RPBE-D3//r2SCAN+rVV10 gives AlEt3 adsorbed on α-cristobalite SiO2(101) with 2.4 OSiMe3 and 2.4 OH per nm² (not dissociated, surface concentration 0.61E14 cm-2) (remark: not checked against measurements; distant slab atoms move, so it may depend on the cell's size; one of several forms of this termination; counts from the monomer, though the vapour can be largely dimers) an adsorption energy (negative if bound) of -0.72 eV.
rev-vdW-DF2//r2SCAN+rVV10 gives Hf(NEtMe)4 adsorbed on Si(100)-(2×1), with one H on each dimer atom (coverage 0.42 per nm², intact) (remark: not checked against measurements) an adsorption energy (negative if bound) of -0.68 eV.
HSE06-D3//r2SCAN+rVV10 predicts that pyridine adsorbed on Si0.5Ge0.5(100)-(2×1), with one Cl on each dimer atom (not dissociated, surface concentration 0.82E14 cm-2) (remark: not checked against measurements; one random arrangement of the alloy; a bond of the surface opens) has an adsorption energy (negative if bound) of -0.58 eV.
RPBE-D3//r2SCAN+rVV10 gives graphene-adsorbed H2O2 (free-standing sheet, no substrate) (not dissociated, surface concentration 0.77E14 cm-2) an adsorption energy (negative if bound) of -0.18 eV.
r2SCAN+rVV10 gives AsH3 precursor or reactant on an unpassivated α-Al2O3(0001) surface (not dissociated, surface concentration 0.73E14 cm-2) (remark: not checked against measurements) an adsorption energy (negative if bound) of -0.79 eV.
RPBE-D3//r2SCAN+rVV10 predicts that InMe3 adsorbed on hydroxylated monoclinic HfO2(-111), with 2.3 terminal OH and 2.3 bridging OH per nm² (coverage 0.76 per nm², intact) (remark: not checked against measurements) has an adsorption energy (negative if bound) of -0.81 eV.
r2SCAN+rVV10 predicts that CH3CH2OH on clean W(110) (not dissociated, surface concentration 0.88E14 cm-2) (remark: this method missed its lab check) has an adsorption energy (negative if bound) of -1.14 eV.
rev-vdW-DF2 gives SiF2 adsorbed on Si-terminated TaSi2(10-12) (remark: this method missed its lab check) an adsorption energy (negative if bound) of -1.74 eV and a formation energy (against HF(g), SiH4(g) and H2(g)) of -2.83 eV.
HSE06-D3//r2SCAN+rVV10 gives SiMe3(NMe2) adsorbed on amorphous Si3N4 with 4.3 NH2 and 4.3 NH per nm² (not dissociated, surface concentration 0.86E14 cm-2) (remark: not checked against measurements; one small patch, and a learned potential made the glass; the surface is metastable, as it has a lower form) an adsorption energy (negative if bound) of -0.76 eV.
rev-vdW-DF2//r2SCAN+rVV10 gives the enol tautomer of acetylacetone on pristine InP(110) (not dissociated, surface concentration 0.68E14 cm-2) (remark: the same calculation in r2SCAN+rVV10 missed its lab check) an adsorption energy (negative if bound) of -0.91 eV.
RPBE-D3//r2SCAN+rVV10 predicts that HF on the fluorinated (111) surface of bixbyite Y2O3 carrying 3.1 bridging F atoms per nm² (not dissociated, surface concentration 0.52E14 cm-2) (remark: not checked against measurements; at best metastable, as a reacted form is lower in r2SCAN+rVV10) has an adsorption energy (negative if bound) of -0.93 eV.
rev-vdW-DF2//r2SCAN+rVV10 predicts that Ti(OiPr)4 adsorbed on Ge(100)-(2×1), with one H on each dimer atom (not dissociated, surface concentration 0.39E14 cm-2) (remark: not checked against measurements) has an adsorption energy (negative if bound) of -0.66 eV.
RPBE//rev-vdW-DF2 gives chd adsorbed on Ru(0001) precovered with 9.8 O per nm² (1.02 nm² cell, chd: 1,3-cyclohexadiene) (remark: the same calculation in rev-vdW-DF2 missed its lab check on clean surfaces; the layer rearranges into a higher form than its reference, and a lower one may exist) an adsorption energy (negative if bound) of 0.57 eV and a change in adsorption energy from the clean surface (positive if weaker) of 1.29 eV.
RPBE//rev-vdW-DF2 gives Mo(acac)3(ads) on Mo(110) (acac: acetylacetonate) (remark: the same calculation in rev-vdW-DF2 missed its lab check) an adsorption energy (negative if bound) of -1.99 eV and a formation energy (against Mo(s), CH4(g), H2O(g) and H2(g)) of 16.33 eV.
r2SCAN+rVV10 gives atomic N adsorbed on bare anatase TiO2(101) (coverage of 0.86 nm⁻²) (remark: not checked against measurements) an adsorption energy (negative if bound) of -1.66 eV and an adsorption energy (against half a free N2 molecule) of 3.14 eV.
HSE06-D3//r2SCAN+rVV10 predicts that adsorption system of GaCl3 on hydroxylated In2O3(111) (bixbyite), 3.4 bridging OH nm^-2 (not dissociated, surface concentration 0.56E14 cm-2) (remark: not checked against measurements; counts from the monomer, though the vapour can be largely dimers) has an adsorption energy (negative if bound) of -2.89 eV.
rev-vdW-DF2 predicts that acetylacetone (enol) adsorbed on bare Cu(111) (coverage 1.14 per nm², intact) (remark: the same calculation in r2SCAN+rVV10 missed its lab check) has an adsorption energy (negative if bound) of -0.58 eV.
optB88-vdW//rev-vdW-DF2 gives AlHCl2 adsorbed on Al-terminated γ-TiAl(110) (remark: the same calculation in rev-vdW-DF2 missed its lab check) an adsorption energy (negative if bound) of -1.93 eV and a formation energy (against Al(s), HCl(g) and H2(g)) of -3.84 eV.
rev-vdW-DF2//r2SCAN+rVV10 gives HNEtMe adsorbed on hydroxylated monoclinic ZrO2(-111), with 4.5 bridging OH per nm² (coverage 0.75 per nm², intact) (remark: not checked against measurements) an adsorption energy (negative if bound) of -1.20 eV.
rev-vdW-DF2 gives acetylacetone (enol) adsorbed on bare C54-TiSi2(001) (coverage 0.64 per nm², intact) (remark: not checked against measurements; the thin slab distorts; the surface is metastable, as it has a lower form) an adsorption energy (negative if bound) of -2.29 eV.
RPBE//rev-vdW-DF2 predicts that CH3 on the Al-terminated (001) surface of θ-phase CuAl2 (remark: the same calculation in rev-vdW-DF2 missed its lab check) has an adsorption energy (negative if bound) of -1.95 eV and a formation energy (against CH4(g) and H2(g)) of 0.42 eV.
optB88-vdW//rev-vdW-DF2 predicts that Zn(C2H5)(hfac) on Ir(111) (hfac: hexafluoroacetylacetonate) (remark: the same calculation in rev-vdW-DF2 missed its lab check; some starts fell apart, so it may be short-lived) has an adsorption energy (negative if bound) of -2.60 eV and a formation energy (against Zn(s), CH4(g), H2O(g), HF(g) and H2(g)) of 8.35 eV.
r2SCAN+rVV10 gives HfCl4 on clean TiC(100) (not dissociated, surface concentration 0.82E14 cm-2) (remark: this method missed its lab check) an adsorption energy (negative if bound) of -2.83 eV.